First-principles data

crystal & space group & case & method & remark & result \\
\hline
Rb$_2$K$_2$AgAuP$_2$ & Pm & +0.75% (010) biaxial strain & PBEsol & - & cell volume per atom 29.1 Å³ per atom \\
InTeF & P$\bar{1}$ & - & vdW-DF & - & CBM effective mass 0.31 m_e \\
ordered AlP$_{0.5}$As$_{0.5}$ & R3m & - & PBEsol+D3(BJ) & doubtful: it includes the strain energy of another functional's geometry & configurational energy (I$\bar{4}$2d ordering taken as zero) 6.539 meV atom⁻¹ \\
Ag$_2$CuAl$_5$ & Cmmm & -2.25% (010) biaxial strain & rMS-RPBEl & - & electronic DOS in a window of about ±0.2 eV centered on the Fermi energy 0.338 states/eV per atom \\